{"formula": "In3Ga2Bi5", "sg": "R3m", "xc": "HSE", "density of electronic states g(E) within roughly 0.2 eV on either side of the Fermi level [states/eV per atom]": 0.049}
{"formula": "MgTaRh2", "sg": "#139", "xc": "HSE", "density of electronic states g(E) within roughly 0.2 eV on either side of the Fermi level [states/eV per atom]": 0.263, "Fermi velocity averaged over the Fermi surface [10⁵ m/s]": 7.151}
{"formula": "Ga2Al3N3P2", "sg": "R3m", "case": "at 2.5 GPa", "xc": "r²SCAN", "density of electronic states g(E) within roughly 0.2 eV on either side of the Fermi level [states/eV per atom]": 0.055}
{"formula": "Ag8Al", "sg": "#139", "case": "+3% biaxial strain in the (110) plane, other dimensions held", "xc": "mBEEF", "density of electronic states g(E) within roughly 0.2 eV on either side of the Fermi level [states/eV per atom]": 0.277}
{"formula": "Cu3Zn", "sg": "#25", "xc": "HSEsol", "density of electronic states g(E) within roughly 0.2 eV on either side of the Fermi level [states/eV per atom]": 0.230, "Fermi velocity averaged over the Fermi surface [10⁵ m/s]": 10.90}
{"formula": "ScCdAg2", "sg": "P4mm", "xc": "HSE", "density of electronic states g(E) within roughly 0.2 eV on either side of the Fermi level [states/eV per atom]": 0.436, "Fermi velocity averaged over the Fermi surface [10⁵ m/s]": 5.609}
{"formula": "RhNiCuAl3", "sg": "#99", "xc": "optB88-vdW", "density of electronic states g(E) within roughly 0.2 eV on either side of the Fermi level [states/eV per atom]": 0.316}
{"formula": "ZnTe", "sg": "#194", "xc": "mTASK", "density of electronic states g(E) within roughly 0.2 eV on either side of the Fermi level [states/eV per atom]": 0.214, "Fermi velocity averaged over the Fermi surface [10⁵ m/s]": 5.060}
{"formula": "V3Mo2", "sg": "#166", "case": "-2.25% uniaxial strain along [0001], other dimensions held", "xc": "GGA-PBEsol", "density of electronic states g(E) within roughly 0.2 eV on either side of the Fermi level [states/eV per atom]": 0.880, "strain energy [meV per atom]": 6.410, "uniaxial tensile stress (negative in compression) [GPa]": -6.584}
{"formula": "Ti4CN2O", "sg": "#10", "xc": "DFT-LDA", "density of electronic states g(E) within roughly 0.2 eV on either side of the Fermi level [states/eV per atom]": 0.360}
{"formula": "Ta6NiPt3", "sg": "#38", "case": "-0.75% biaxial strain in the (100) plane", "xc": "HSE", "density of electronic states g(E) within roughly 0.2 eV on either side of the Fermi level [states/eV per atom]": 0.595, "strain energy [meV per atom]": 2.579, "mean in-plane normal stress in the tension-positive convention [GPa]": -3.116}
{"formula": "TiZrSnC", "sg": "#186", "case": "on the lattice of ScZrSnC", "xc": "SOGGA", "density of electronic states g(E) within roughly 0.2 eV on either side of the Fermi level [states/eV per atom]": 0.482}
{"formula": "WC-type NbN", "sg": "P-6m2", "case": "at 2.5 GPa", "expt.": "NbN (hexagonal) at ambient pressure: Young's modulus 480 GPa; NbN (phase not stated) at ambient pressure: shear modulus 156 GPa (isotropic average)", "xc": "r²SCAN", "density of electronic states g(E) within roughly 0.2 eV on either side of the Fermi level [states/eV per atom]": 0.090, "modulus of rigidity (Hill average) [GPa]": 231.5, "modulus of elasticity (Hill average) [GPa]": 567.0, "elastic stiffness constant C11 [GPa]": 617.4, "elastic stiffness constant C12 [GPa]": 224.8, "elastic stiffness constant C13 [GPa]": 146.4}
{"formula": "TaAu", "sg": "#129", "xc": "AM05", "remark": "doubtful", "density of electronic states g(E) within roughly 0.2 eV on either side of the Fermi level [states/eV per atom]": 0.779}
{"formula": "Ca2LuS3", "sg": "P-3m1", "xc": "DFT-LDA", "density of electronic states g(E) within roughly 0.2 eV on either side of the Fermi level [states/eV per atom]": 0.200}
{"formula": "W2ZnSi3", "sg": "#99", "xc": "HSE03", "density of electronic states g(E) within roughly 0.2 eV on either side of the Fermi level [states/eV per atom]": 0.517}
{"formula": "V5Ru", "sg": "#65", "case": "+0.75% biaxial strain in the (100) plane", "xc": "HISS+SOC", "density of electronic states g(E) within roughly 0.2 eV on either side of the Fermi level [states/eV per atom]": 0.592, "strain energy [meV per atom]": 1.239, "mean in-plane normal stress in the tension-positive convention [GPa]": 1.942}
{"formula": "HfTi2AlB", "sg": "P4/mmm", "xc": "r²SCAN", "density of electronic states g(E) within roughly 0.2 eV on either side of the Fermi level [states/eV per atom]": 0.536}
{"formula": "Zr4CdGa", "sg": "#97", "case": "-1% uniaxial strain along [110]", "xc": "DFT-LDA", "density of electronic states g(E) within roughly 0.2 eV on either side of the Fermi level [states/eV per atom]": 1.202}
{"formula": "AlB2-type HfB2", "sg": "#191", "case": "+1% uniaxial strain along [1-100]", "xc": "SOGGA", "density of electronic states g(E) within roughly 0.2 eV on either side of the Fermi level [states/eV per atom]": 0.096, "strain energy [meV per atom]": 1.742, "uniaxial tensile stress (negative in compression) [GPa]": 5.811}
{"formula": "NbTiC", "sg": "#59", "xc": "vdW-DF-cx", "density of electronic states g(E) within roughly 0.2 eV on either side of the Fermi level [states/eV per atom]": 0.611}
{"formula": "MgAg2Cu", "sg": "I4/mmm", "case": "-2.4% biaxial strain in the (110) plane", "xc": "GGA-PBEsol", "density of electronic states g(E) within roughly 0.2 eV on either side of the Fermi level [states/eV per atom]": 0.292, "Fermi velocity averaged over the Fermi surface [10⁵ m/s]": 12.00, "strain energy [meV per atom]": 8.695, "mean in-plane normal stress in the tension-positive convention [GPa]": -3.903}
{"formula": "Nb2MoAu", "sg": "P4/mmm", "xc": "vdW-DF-cx", "density of electronic states g(E) within roughly 0.2 eV on either side of the Fermi level [states/eV per atom]": 0.857, "Fermi velocity averaged over the Fermi surface [10⁵ m/s]": 3.731}
{"formula": "Ba2FeInO6", "sg": "#225", "xc": "GGA-PBEsol", "remark": "not the ground state", "density of electronic states g(E) within roughly 0.2 eV on either side of the Fermi level [states/eV per atom]": 0.134, "near-EF spin polarization [%]": -64.78, "modulus of rigidity (Hill average) [GPa]": 82.49, "modulus of elasticity (Hill average) [GPa]": 208.8, "elastic stiffness constant C11 [GPa]": 258.6, "elastic stiffness constant C12 [GPa]": 93.63}